First-principles data

| Crystal | Space group | System | Theory | Result | lab value |
|---|---|---|---|---|---|
| Mg2Mn(CN2)3 | P-3m1 | - | DFT-r2SCAN | density 2.80 g cm⁻³; E_hull (compound itself excluded from the hull) 5 meV per atom; cohesive energy (E_coh) 5.45 eV atom⁻¹ | - |
| AgIn3Te5 | R3 | - | r2SCAN+rVV10 | density 5.87 g cm⁻³; E_hull (compound itself excluded from the hull) 32 meV per atom; cohesive energy (E_coh) 2.98 eV atom⁻¹ | - |
| Cu2CdP8 | C2/c | - | r2SCAN+rVV10 | density 4.00 g cm⁻³; E_hull (compound itself excluded from the hull) 131 meV per atom; cohesive energy (E_coh) 3.48 eV atom⁻¹; N(EF) 0.24 per eV per atom | - |
| LiAg4Au4 | I4/mmm | - | DFT-r2SCAN | density 13.33 g cm⁻³; cohesive energy (E_coh) 3.15 eV atom⁻¹; N(EF) 0.229 per eV per atom | - |
| Ta10Sb5As2Te | Pm | - | r2SCAN+rVV10 | density 12.34 g cm⁻³; E_hull (compound itself excluded from the hull) 17 meV per atom; cohesive energy (E_coh) 6.21 eV atom⁻¹; N(EF) 0.36 per eV per atom | - |
| CdSc2O4 | Fd-3m | - | DFT-r2SCAN | density 4.86 g cm⁻³; E_hull (compound itself excluded from the hull) 2 meV per atom; cohesive energy (E_coh) 6.04 eV atom⁻¹ | - |
| half-Heusler NbIrGe | F-43m | - | r2SCAN+rVV10 | density 11.16 g cm⁻³; E_hull (compound itself excluded from the hull) -172 meV per atom; cohesive energy (E_coh) 6.85 eV atom⁻¹ | - |
| SnWO4 | P-1 | - | r2SCAN+rVV10 | density 6.93 g cm⁻³; E_hull (compound itself excluded from the hull) 68 meV per atom; cohesive energy (E_coh) 5.88 eV atom⁻¹ | - |
| AlGe2S4 | Fd-3m | - | r2SCAN+rVV10 | density 3.54 g cm⁻³; E_hull (compound itself excluded from the hull) 193 meV per atom; cohesive energy (E_coh) 3.92 eV atom⁻¹; N(EF) 0.57 per eV per atom | - |
| MgBe3GeN4 | P3m1 | - | DFT-r2SCAN | density 3.94 g cm⁻³; E_hull (compound itself excluded from the hull) 125 meV per atom; cohesive energy (E_coh) 4.90 eV atom⁻¹ | - |
| ScAlO3 | R3m | - | DFT-r2SCAN | density 3.84 g cm⁻³; E_hull (compound itself excluded from the hull) 49 meV per atom; cohesive energy (E_coh) 6.76 eV atom⁻¹ | ScAlO3 (perovskite, Pnma): density 4.28 g/cm³ |
| Zn4Ga2As3I5 | Pmm2 | - | DFT-r2SCAN | density 5.07 g cm⁻³; E_hull (compound itself excluded from the hull) 49 meV per atom; cohesive energy (E_coh) 2.40 eV atom⁻¹ | - |
| Li4Al2Ti5Nb4O25 | P1 | - | DFT-r2SCAN | density 3.90 g cm⁻³ | - |
| LiAgIn2Se4 | I-4 | - | DFT-r2SCAN | density 5.04 g cm⁻³; E_hull (compound itself excluded from the hull) 0 meV per atom; cohesive energy (E_coh) 3.21 eV atom⁻¹ | - |
| SrTiO3 | Ima2 | - | DFT-r2SCAN | density 5.10 g cm⁻³; E_hull (compound itself excluded from the hull) -47 meV per atom; cohesive energy (E_coh) 6.45 eV atom⁻¹ | SrTiO3 (Pm-3m): density 5.12 g/cm³ (293 K) |
| CsBa5Ta4Nb2O18 | P4/mmm | - | DFT-r2SCAN | density 8.11 g cm⁻³; E_hull (compound itself excluded from the hull) 46 meV per atom; cohesive energy (E_coh) 6.63 eV atom⁻¹; N(EF) 0.22 per eV per atom | - |
| LiAgIn2S4 | I-4 | - | r2SCAN+rVV10 | density 4.20 g cm⁻³; E_hull (compound itself excluded from the hull) 0 meV per atom; cohesive energy (E_coh) 3.64 eV atom⁻¹ | - |
| LuYMgS4 | Imma | - | DFT-r2SCAN | density 4.11 g cm⁻³; E_hull (compound itself excluded from the hull) 7 meV per atom; cohesive energy (E_coh) 5.31 eV atom⁻¹ | - |
| SrCu2SiTe4 | I-42m | - | r2SCAN+rVV10 | density 5.52 g cm⁻³; E_hull (compound itself excluded from the hull) 111 meV per atom; cohesive energy (E_coh) 3.61 eV atom⁻¹ | - |
| CaMnSiS4 | Ama2 | - | DFT-r2SCAN | density 2.73 g cm⁻³; E_hull (compound itself excluded from the hull) 19 meV per atom; cohesive energy (E_coh) 4.47 eV atom⁻¹ | - |
| ScTa2S6 | C2/m | - | r2SCAN+rVV10 | density 5.36 g cm⁻³; E_hull (compound itself excluded from the hull) 22 meV per atom; cohesive energy (E_coh) 5.78 eV atom⁻¹; N(EF) 0.34 per eV per atom | - |
| Sr6CaBi2F10 | Cmmm | - | DFT-r2SCAN | density 5.21 g cm⁻³; E_hull (compound itself excluded from the hull) 8 meV per atom; cohesive energy (E_coh) 4.93 eV atom⁻¹; N(EF) 0.07 per eV per atom | - |
| Y3Ni4Be2B6 | Pmmm | - | DFT-r2SCAN | density 5.91 g cm⁻³; cohesive energy (E_coh) 5.55 eV atom⁻¹; N(EF) 0.289 per eV per atom | - |
| ZnSi3ON4 | C2/m | - | DFT-r2SCAN | density 3.65 g cm⁻³; E_hull (compound itself excluded from the hull) 86 meV per atom; cohesive energy (E_coh) 5.52 eV atom⁻¹ | - |
| Zr2GeO6 | Pbcn | - | DFT-r2SCAN | density 6.05 g cm⁻³; E_hull (compound itself excluded from the hull) 49 meV per atom; cohesive energy (E_coh) 6.65 eV atom⁻¹ | - |
| Ba16InGa7Nb8O48 | Fm-3m | - | DFT-r2SCAN | density 6.75 g cm⁻³; E_hull (compound itself excluded from the hull) 3 meV per atom; cohesive energy (E_coh) 5.97 eV atom⁻¹ | - |
| Li2Cd3SiTe6 | P1 | - | DFT-r2SCAN | density 5.14 g cm⁻³; E_hull (compound itself excluded from the hull) 30 meV per atom; cohesive energy (E_coh) 2.64 eV atom⁻¹ | - |
| TlPb6NiSbSi6O21 | R-3 | - | DFT-r2SCAN | density 6.58 g cm⁻³; E_hull (compound itself excluded from the hull) 37 meV per atom; cohesive energy (E_coh) 5.30 eV atom⁻¹ | - |
| K3BiTe3 | P213 | - | r2SCAN+rVV10 | density 4.34 g cm⁻³; E_hull (compound itself excluded from the hull) -13 meV per atom; cohesive energy (E_coh) 2.78 eV atom⁻¹ | - |
| Sc2Pt3Zn14 | R-3m | spin-unpolarized | DFT-r2SCAN | density 9.05 g cm⁻³; cohesive energy (E_coh) 2.83 eV atom⁻¹; N(EF) 0.391 per eV per atom | - |
| CuBe2O3 | P42/mmc | - | r2SCAN+U | density 4.45 g cm⁻³; E_hull (compound itself excluded from the hull) 29 meV per atom | - |
| MnTiO4 | Cmmm | - | r2SCAN+U | density 4.68 g cm⁻³; E_hull (compound itself excluded from the hull) 13 meV per atom | - |